Simulation summary

According to HSE06 hybrid DFT, the BeMgTe$_2$(1 0 1) surface [I-42d, No. 122] (outermost layer half a layer of Te, subsurface Be, from the bulk band edges) has an EA of 3.8 eV. At the HSE06 hybrid DFT level, a S vacancy in Y$_4$Si$_2$O$_7$S$_3$ [I4$_1$/amd, No. 141] (Wyckoff position 4a (0, 0.75, 0.12)) (remark: further charges may be stable) shows a (1+/2+) thermodynamic transition level above the valence band edge of 2.98 eV, a (1+/2+) thermodynamic transition level below the conduction band edge of 0.55 eV, a (0/1+) thermodynamic transition level above the valence band edge of 3.40 eV and a donor ionization energy (0/1+) of 0.13 eV. At the r2SCAN meta-GGA level, the In$_2$PdBa(0 0 1) surface [Cmcm, No. 63] (outermost layer In, subsurface BaPd) shows an E$_{surf}$ of 0.8 J m-2. At the r2SCAN with HSE06 band edges level, a P-on-Al antisite in ordered Ga$_{0.75}$Al$_{0.25}$P [I-42m, No. 121] (at the defect's most favorable μ limit) shows a formation energy in the +2 charge state with the Fermi level at the valence band maximum of -0.41 eV, a formation energy in the +1 charge state with the Fermi level at the valence band maximum of 0.68 eV, a formation energy in the 0 charge state with the Fermi level at the valence band maximum of 2.07 eV, a formation energy in the -1 charge state with the Fermi level at the valence band maximum of 4.09 eV, a formation energy in the -2 charge state with the Fermi level at the valence band maximum of 6.56 eV and a formation energy in the -3 charge state with the Fermi level at the valence band maximum of 9.66 eV. According to HSE06 hybrid DFT, a substitutional Y impurity at the Hf site in ferroelectric orthorhombic HfO$_2$ has a total magnetisation (charge state 0) of 1 Bohr magnetons and a total magnetisation (charge state -1) of 0 Bohr magnetons. At the r2SCAN+rVV10 with HSE06 band edges level, a substitutional N impurity at the O site in beta-V$_2$O$_5$ [P2$_1$/m, No. 11] (position 2e, fractional coordinates 0.44, 0.25, 0.32, with the crystal's decomposition phases as atomic reservoirs) (remark: further charges may be stable) shows a formation energy with the Fermi level at midgap of 3.88 eV. At the r2SCAN meta-GGA level, the (100) surface of Y4ZrN5 [I4/m] (ending in half a plane of ZrN over YN) shows an azimuthally averaged tensile surface stress of 0.8 N/m. According to r2SCAN+rVV10 with HSE06 band edges, a Cd vacancy in Cd$_2$HgSe$_3$ [Cc, No. 9] (Wyckoff site 4a, (x, y, z) = (0.0, 0.25, 0.5), atomic chemical potentials minimizing the defect formation energy) (remark: further charges may be stable) has a formation energy in the +4 charge state with the Fermi level at the valence band maximum of 1.77 eV, a formation energy in the +3 charge state with the Fermi level at the valence band maximum of 1.44 eV, a formation energy in the +2 charge state with the Fermi level at the valence band maximum of 1.26 eV, a formation energy in the 0 charge state with the Fermi level at the valence band maximum of 1.86 eV and a formation energy in the -2 charge state with the Fermi level at the valence band maximum of 2.64 eV.